- Pb4SSe2Te [R3m], (11-20) slab, 4.3-Å-thick slab: r2SCAN calculated direct band gap 1.881 eV
- MgO16W4Zn3 [C2]: GAM (remark: doubtful: it includes the strain energy of another functional's geometry) formation energy per atom -1.70 eV/atom
- CrRuFeGe [R3m], neutral Fe-on-Cr antisite, 32-atom cell, from the pure elements: MACE-MPA-0+D3(BJ) (machine-learned potential) ΔEf -0.20 eV
- La2PTe [R3m], neutral Te-on-P antisite, 28-atom cell: PBEsol average DOS within approximately ±0.4 eV of the Fermi level 0.499 states/eV per atom
- Al4Au3MgSr2 [P-4m2], point defect Mg_Au^× (4-fold site), 30-site supercell: r2SCAN average outward displacement of the defect's nearest neighbors 0.169 Å, max. displacement of host atoms 0.177 Å
- Hf2TiNbN4 [R3m], (11-20) surface, 6.2 Å film: HSE06 calculated Eg 0.00 eV
- MgSn4Te5 [R-3m], (11-20) slab, 8.8-Å-thick slab: r2SCAN ionisation energy 4.95 eV
- CaCoGe2Mn [I-4m2], (100) slab, 5.9-Å-thick slab: r2SCAN average DOS within approximately ±0.2 eV of the Fermi level 0.509 states/eV per atom, maximum spin magnetic moment on a single atom 3.524 Bohr magnetons